First-principles data

The 90° 1/3⟨1-100⟩ partial dislocation on the basal plane in hexagonal carborundum (P63mc) (4H polytype, Burgers vector 1/3⟨1-100⟩, line along ⟨11-20⟩, glide plane (0001), core structure: glide set, with the double-period reconstruction, dipole array with cores 19 Å apart) was studied in r²SCAN (remark: not checked against measurements), where its length of the shortest silicon-carbon bond at the Si core equals 1.83 Å, its d_max(Si–C) at the Si core equals 2.04 Å and its Si-Si bond length at the Si core equals 2.33 Å.